{"compound": "In-Ga-Zn oxide (amorphous, 1:4:1 metal atomic ratio)", "system": "O atom (bonded to 2 Ga and 1 Zn at 1.83 to 1.99 Å), defect-free, melt-quenched sample 3", "method": "r2SCAN with semicore states", "remark": "such values missed their lab check; a learned potential made the glass", "quadrupole coupling C_Q of ¹⁷O [MHz]": 5.83}
{"compound": "a-InGaO (In:Ga = 2:1)", "system": "O atom (bonded to 3 In and 1 Ga at 2.00 to 2.29 Å), defect-free, melt-quenched sample 7", "method": "r2SCAN with semicore states", "remark": "such values missed their lab check; a learned potential made the glass; the sign means little, as η is near 1", "quadrupole coupling C_Q of ¹⁷O [MHz]": -2.03}
{"compound": "a-GaZnO (Ga:Zn = 5:1)", "system": "O atom (bonded to 2 Ga and 1 Zn; 2.92 Å from the defect) at interstitial H (charge -1; as H on metal; nearest metals Ga at 1.5 Å, Zn at 2.0 Å, Ga at 3.0 Å, Ga at 3.3 Å and Ga at 3.3 Å)", "method": "LAK on r2SCAN geometries", "remark": "such values missed their lab check; a learned potential made the glass; usually not the lowest form at this charge; includes a lasting rearrangement of the glass", "quadrupole coupling C_Q of ¹⁷O [MHz]": -5.40}
{"compound": "In-Ga-Zn oxide (amorphous, 3:2:1 metal atomic ratio)", "system": "O atom (bonded to 2 In and 1 Ga at 1.85 to 2.15 Å), defect-free, melt-quenched sample 7", "method": "r2SCAN with semicore states", "remark": "such values missed their lab check; a learned potential made the glass", "quadrupole coupling C_Q of ¹⁷O [MHz]": 5.65}
{"compound": "In-Ga-Zn oxide (amorphous, 1:3:6 metal atomic ratio)", "system": "O atom (bonded to 2 In and 2 Zn; 3.58 Å from the defect) at interstitial H (charge -1; as a hydroxyl; nearest metals Zn at 2.6 Å, Zn at 2.6 Å, Zn at 2.6 Å, Ga at 2.6 Å and Zn at 2.8 Å)", "method": "HSE06 on r2SCAN geometries", "remark": "such values missed their lab check; a learned potential made the glass; it may ionize in a larger cell; metals trap two of the electrons, and in HSE06 such forms are almost never as stable as charge +1; includes a lasting rearrangement of the glass", "quadrupole coupling C_Q of ¹⁷O [MHz]": -2.04}
{"compound": "a-InGaO (In:Ga = 1:5)", "system": "O atom (bonded to 1 In and 2 Ga; 2.64 Å from the defect) at interstitial H (charge -1; as H on metal; nearest metals In at 1.7 Å, Ga at 2.3 Å, Ga at 2.7 Å, Ga at 2.9 Å and Ga at 3.0 Å)", "method": "r2SCAN meta-GGA", "remark": "such values missed their lab check; a learned potential made the glass; usually not the lowest form at this charge; includes a lasting rearrangement of the glass", "quadrupole coupling C_Q of ¹⁷O [MHz]": 6.05, "field-gradient asymmetry η": 0.50}
{"compound": "amorphous In-Zn oxide (In:Zn = 1:3)", "system": "O atom (bonded to 4 Zn; 2.69 Å from the defect) at interstitial H (charge +1; as a hydroxyl; nearest metals Zn at 2.3 Å, Zn at 2.5 Å, Zn at 2.5 Å, Zn at 2.5 Å and In at 2.6 Å)", "method": "HSE06 on r2SCAN geometries", "remark": "such values missed their lab check; a learned potential made the glass", "quadrupole coupling C_Q of ¹⁷O [MHz]": -2.32}
{"compound": "amorphous In-Ga oxide (In:Ga = 1:2)", "system": "O atom (bonded to 3 Ga; 3.02 Å from the defect) at interstitial H (charge -1; as H on metal; nearest metals Ga at 1.7 Å, In at 1.9 Å, In at 2.4 Å, Ga at 2.9 Å and Ga at 3.4 Å)", "method": "r2SCAN meta-GGA", "remark": "such values missed their lab check; a learned potential made the glass; usually not the lowest form at this charge", "quadrupole coupling C_Q of ¹⁷O [MHz]": 5.92, "field-gradient asymmetry η": 0.43}
{"compound": "amorphous In2O3", "system": "O atom (bonded to 3 In; 3.57 Å from the defect) at an O vacancy holding two H (charge 0; as two H on metals; the missing O was bonded to 4 In; nearest metals In at 2.1 Å, In at 2.2 Å, In at 2.4 Å, In at 2.9 Å and In at 3.9 Å)", "method": "HSE06 on r2SCAN geometries", "remark": "such values missed their lab check; a learned potential made the glass", "quadrupole coupling C_Q of ¹⁷O [MHz]": 5.79}
{"compound": "In-Ga-Zn oxide (amorphous, 1:3:2 metal atomic ratio)", "system": "O atom (bonded to 1 In and 2 Ga; 3.76 Å from the defect) at an O vacancy (charge 0; the missing O was bonded to 2 Ga and 1 Zn; nearest metals Ga at 1.5 Å, Ga at 1.6 Å, Zn at 1.9 Å, Ga at 3.5 Å and Zn at 3.5 Å)", "method": "r2SCAN meta-GGA", "remark": "such values missed their lab check; a learned potential made the glass", "quadrupole coupling C_Q of ¹⁷O [MHz]": 5.03, "field-gradient asymmetry η": 0.77}
{"compound": "a-GaZnO (Ga:Zn = 1:2)", "system": "O atom (bonded to 1 Ga and 3 Zn; 3.08 Å from the defect) at an O vacancy holding two H (charge 0; as two H on metals; the missing O was bonded to 4 Zn; nearest metals Zn at 1.6 Å, Zn at 1.8 Å, Zn at 2.3 Å, Zn at 2.6 Å and Zn at 3.4 Å)", "method": "LAK on r2SCAN geometries", "remark": "such values missed their lab check; a learned potential made the glass", "quadrupole coupling C_Q of ¹⁷O [MHz]": -1.98}
{"compound": "a-InGaO (In:Ga = 1:1)", "system": "O atom (bonded to 1 In and 2 Ga; 3.24 Å from the defect) at interstitial H (charge -1; as H on metal; nearest metals Ga at 1.5 Å, In at 2.3 Å, Ga at 3.2 Å, In at 3.3 Å and Ga at 3.3 Å)", "method": "LAK on r2SCAN geometries", "remark": "such values missed their lab check; a learned potential made the glass; usually not the lowest form at this charge", "quadrupole coupling C_Q of ¹⁷O [MHz]": 5.51}
{"compound": "amorphous In-Zn oxide (In:Zn = 5:1)", "system": "O atom (bonded to 2 In and 1 Zn at 1.85 to 2.04 Å), defect-free, quenched sample 4", "method": "LAK on r2SCAN geometries", "remark": "such values missed their lab check; a learned potential made the glass", "quadrupole coupling C_Q of ¹⁷O [MHz]": 4.55}
{"compound": "In-Ga-Zn oxide (amorphous, 5:1:6 metal atomic ratio)", "system": "O atom (bonded to 3 In at 2.05 to 2.16 Å), defect-free, melt-quenched sample 5", "method": "LAK on r2SCAN geometries", "remark": "such values missed their lab check; a learned potential made the glass", "quadrupole coupling C_Q of ¹⁷O [MHz]": 5.17}
{"compound": "In-Ga-Zn oxide (amorphous, 4:1:1 metal atomic ratio)", "system": "O atom (bonded to 3 In at 2.11 Å), defect-free, melt-quenched sample 5", "method": "LAK on r2SCAN geometries", "remark": "such values missed their lab check; a learned potential made the glass", "quadrupole coupling C_Q of ¹⁷O [MHz]": 3.20}
{"compound": "a-InZnO (In:Zn = 1:2)", "system": "O atom (bonded to 1 In and 3 Zn; 2.73 Å from the defect) at interstitial H (charge -1; as a hydroxyl; nearest metals Zn at 2.7 Å, In at 2.7 Å, Zn at 2.8 Å, Zn at 3.1 Å and Zn at 3.1 Å)", "method": "HSE06 on r2SCAN geometries", "remark": "such values missed their lab check; a learned potential made the glass; it may ionize in a larger cell; metals trap two of the electrons, and in HSE06 such forms are almost never as stable as charge +1; includes a lasting rearrangement of the glass", "quadrupole coupling C_Q of ¹⁷O [MHz]": 3.30}
{"compound": "In-Ga-Zn oxide (amorphous, 4:2:3 metal atomic ratio)", "system": "O atom (bonded to 2 In and 1 Zn; 2.97 Å from the defect) at an O vacancy (charge 0; the missing O was bonded to 1 In, 1 Ga and 2 Zn; nearest metals Ga at 1.5 Å, Zn at 1.7 Å, Zn at 2.1 Å, In at 2.4 Å and Zn at 3.4 Å)", "method": "HSE06 on r2SCAN geometries", "remark": "such values missed their lab check; a learned potential made the glass", "quadrupole coupling C_Q of ¹⁷O [MHz]": 5.44}
{"compound": "In-Ga-Zn oxide (amorphous, 2:3:1 metal atomic ratio)", "system": "O atom (bonded to 1 In and 3 Ga at 1.88 to 2.55 Å), defect-free, melt-quenched sample 3", "method": "r2SCAN with semicore states", "remark": "such values missed their lab check; a learned potential made the glass", "quadrupole coupling C_Q of ¹⁷O [MHz]": 4.63}
{"compound": "In-Ga-Zn oxide (amorphous, 1:1:4 metal atomic ratio)", "system": "O atom (bonded to 2 In and 2 Zn; 2.92 Å from the defect) at interstitial H (charge -1; as H on metal; nearest metals Zn at 1.6 Å, Zn at 1.7 Å, Ga at 3.0 Å, Ga at 3.1 Å and Zn at 3.6 Å)", "method": "LAK on r2SCAN geometries", "remark": "such values missed their lab check; a learned potential made the glass; usually not the lowest form at this charge", "quadrupole coupling C_Q of ¹⁷O [MHz]": -1.84}
{"compound": "amorphous In-Zn oxide (In:Zn = 1:1)", "system": "O atom (of a hydroxyl; neighbours In at 2.08 Å (which has 5 O), In at 2.32 Å (6 O), In at 2.39 Å (6 O); H at 1.013 Å; 1.01 Å from the defect) at interstitial H (charge +1; as a hydroxyl; nearest metals Zn at 2.5 Å, In at 2.6 Å, In at 2.6 Å, In at 2.7 Å and In at 3.1 Å)", "method": "r2SCAN meta-GGA", "remark": "such values missed their lab check; a learned potential made the glass; includes a lasting rearrangement of the glass", "quadrupole coupling C_Q of ¹⁷O [MHz]": 3.84, "field-gradient asymmetry η": 0.67}
{"compound": "amorphous Ga-Zn oxide (Ga:Zn = 2:1)", "system": "O atom (bonded to 2 Ga and 1 Zn at 1.82 to 2.05 Å) (the higher in coupling of 2 such), defect-free, quenched sample 4", "method": "LAK on r2SCAN geometries", "remark": "such values missed their lab check; a learned potential made the glass; the sign means little, as η is near 1", "quadrupole coupling C_Q of ¹⁷O [MHz]": -4.63}
{"compound": "amorphous In-Zn oxide (In:Zn = 2:1)", "system": "O atom (bonded to 3 In; 2.91 Å from the defect) at an O vacancy with one H 4.4 Å away (charge -1; as H on metal; the missing O was bonded to 2 In and 2 Zn; the metals nearest to the vacant site are In at 1.8 Å, In at 2.0 Å, Zn at 2.2 Å, Zn at 3.2 Å and In at 3.5 Å)", "method": "HSE06 on r2SCAN geometries", "remark": "such values missed their lab check; a learned potential made the glass; the structure isn't a minimum in HSE06; it may ionize in a larger cell; metals trap two of the electrons, and in HSE06 such forms are almost never as stable as charge +1", "quadrupole coupling C_Q of ¹⁷O [MHz]": 5.05}
{"compound": "In-Ga-Zn oxide (amorphous, 5:1:3 metal atomic ratio)", "system": "O atom (bonded to 4 In at 2.09 to 2.29 Å) (the lower in coupling of 2 such), defect-free, melt-quenched sample 6", "method": "r2SCAN with semicore states", "remark": "such values missed their lab check; a learned potential made the glass", "quadrupole coupling C_Q of ¹⁷O [MHz]": 1.54}
{"compound": "amorphous In-Ga oxide (In:Ga = 3:1)", "system": "O atom (bonded to 2 In and 2 Ga; 2.83 Å from the defect) at interstitial H (charge -1; as H on metal; nearest metals Ga at 1.7 Å, In at 2.3 Å, Ga at 2.9 Å, Ga at 3.2 Å and In at 3.3 Å)", "method": "LAK on r2SCAN geometries", "remark": "such values missed their lab check; a learned potential made the glass; usually not the lowest form at this charge", "quadrupole coupling C_Q of ¹⁷O [MHz]": 3.94}
{"compound": "a-InZnO (In:Zn = 1:5)", "system": "O atom (bonded to 1 In and 3 Zn; 2.94 Å from the defect) at an O vacancy with one H 2.3 Å away (charge -1; as H on metal; the missing O was bonded to 1 In and 4 Zn; the metals nearest to the vacant site are Zn at 1.5 Å, Zn at 1.7 Å, Zn at 2.0 Å, Zn at 2.4 Å and In at 2.4 Å)", "method": "r2SCAN meta-GGA", "remark": "such values missed their lab check; a learned potential made the glass; it may ionize in a larger cell; metals trap two of the electrons, and in HSE06 such forms are almost never as stable as charge +1", "quadrupole coupling C_Q of ¹⁷O [MHz]": -2.90, "field-gradient asymmetry η": 0.20}
{"compound": "amorphous In-Ga-Zn oxide (In:Ga:Zn = 1:1:2)", "system": "O atom (bonded to 1 Ga and 3 Zn; to 3 Zn without the defect; 3.56 Å from the defect) at interstitial H (charge +1; as a hydroxyl; nearest metals Ga at 2.5 Å, In at 2.7 Å, Zn at 2.7 Å, Zn at 2.7 Å and Zn at 2.9 Å)", "method": "HSE06 on r2SCAN geometries", "remark": "such values missed their lab check; a learned potential made the glass", "quadrupole coupling C_Q of ¹⁷O [MHz]": -1.61}
{"compound": "In-Ga-Zn oxide (amorphous, 10:1:1 metal atomic ratio)", "system": "O atom (bonded to 4 In at 2.12 to 2.38 Å), defect-free, melt-quenched sample 6", "method": "LAK on r2SCAN geometries", "remark": "such values missed their lab check; a learned potential made the glass", "quadrupole coupling C_Q of ¹⁷O [MHz]": 1.47}
{"compound": "In-Ga-Zn oxide (amorphous, 2:1:3 metal atomic ratio)", "system": "O atom (bonded to 1 In and 4 Zn; 3.57 Å from the defect) at interstitial H (charge -1; as H on metal; nearest metals Zn at 1.7 Å, In at 1.8 Å, Zn at 2.7 Å, Zn at 2.8 Å and Zn at 3.0 Å)", "method": "r2SCAN meta-GGA", "remark": "such values missed their lab check; a learned potential made the glass; usually not the lowest form at this charge; includes a lasting rearrangement of the glass", "quadrupole coupling C_Q of ¹⁷O [MHz]": -1.85, "field-gradient asymmetry η": 0.52}
{"compound": "In-Ga-Zn oxide (amorphous, 3:1:1 metal atomic ratio)", "system": "O atom (bonded to 2 In, 1 Ga and 1 Zn; 2.73 Å from the defect) at an O vacancy (charge 0; the missing O was bonded to 1 In and 2 Ga; nearest metals In at 1.5 Å, Ga at 1.6 Å, Ga at 2.4 Å, Zn at 2.7 Å and In at 3.4 Å)", "method": "HSE06 on r2SCAN geometries", "remark": "such values missed their lab check; a learned potential made the glass", "quadrupole coupling C_Q of ¹⁷O [MHz]": -2.20}
{"compound": "a-GaZnO (Ga:Zn = 1:5)", "system": "O atom (bonded to 4 Zn; 3.15 Å from the defect) at interstitial H (charge +1; as a hydroxyl; nearest metals Zn at 2.3 Å, Zn at 2.5 Å, Zn at 2.5 Å, Zn at 2.6 Å and Zn at 2.7 Å)", "method": "LAK on r2SCAN geometries", "remark": "such values missed their lab check; a learned potential made the glass", "quadrupole coupling C_Q of ¹⁷O [MHz]": -1.42}
{"compound": "amorphous In-Ga-Zn oxide (In:Ga:Zn = 3:1:2)", "system": "O atom (bonded to 3 In and 1 Ga; 3.83 Å from the defect) at an O vacancy holding two H (charge +2; as one H on metal and a hydroxyl; the missing O was bonded to 1 In and 2 Zn; nearest metals Zn at 1.9 Å, Zn at 2.0 Å, In at 2.1 Å, In at 3.3 Å and Ga at 3.4 Å)", "method": "HSE06 on r2SCAN geometries", "remark": "such values missed their lab check; a learned potential made the glass", "quadrupole coupling C_Q of ¹⁷O [MHz]": -2.75}
{"compound": "In-Ga-Zn oxide (amorphous, 1:2:1 metal atomic ratio)", "system": "O atom (bonded to 1 In, 2 Ga and 1 Zn; to 1 In, 1 Ga and 1 Zn without the defect; 2.60 Å from the defect) at interstitial H (charge -1; as H on metal; nearest metals Ga at 1.6 Å, Ga at 1.8 Å, Ga at 2.8 Å, In at 3.0 Å and Ga at 3.2 Å)", "method": "r2SCAN meta-GGA", "remark": "such values missed their lab check; a learned potential made the glass; usually not the lowest form at this charge", "quadrupole coupling C_Q of ¹⁷O [MHz]": 1.10, "field-gradient asymmetry η": 0.37}